First-principles data

Task: estimate the r2SCAN on HSE06 geometries result for H in an interstitial position next to a Sn substitutional (H_i–Sn_Ge) in Ge (at the measured lattice, charge 0, spin 1/2, about C3v symmetry, nucleus: Ge with 4 Ge at 2.45 Å, 4.11 Å from the atom with the most spin, mean of 3 alike) (remark: this charge is never the stable one; sensitive to the k-mesh; rough, as it's sensitive to the k-mesh; the isotropic part lacks core polarization).
Answer: isotropic ⁷³Ge hyperfine coupling a -9.03 MHz and axial ⁷³Ge hyperfine coupling b (A∥ = a + 2b) -1.18 MHz

Task: estimate the PBEsol on HSE06 geometries result for F on O's site next to a vacancy of O in alpha-quartz GeO2 (P3121) (charge 0, spin 1/2, about C1 symmetry, nucleus: Ge with 2 O at 1.78 to 1.79 Å, 2.77 Å from the atom with the most spin) (remark: this charge is never the stable one; the isotropic part lacks core polarization).
Answer: isotropic ⁷³Ge hyperfine coupling a -439 MHz and axial ⁷³Ge hyperfine coupling b (A∥ = a + 2b) -9.15 MHz